DFT results

Task: estimate the r²SCAN result for antiperovskite Co$_{3}$PdN.
Answer: magnetization 1.21 T and electron spin polarisation at ε$_{F}$ -82 %

Q: What does r²SCAN give for Ba$_{7}$Ag(BO$_{3}$)$_{6}$ [P$\bar{1}$, #2]?
A: The magnetization is 0.024 T.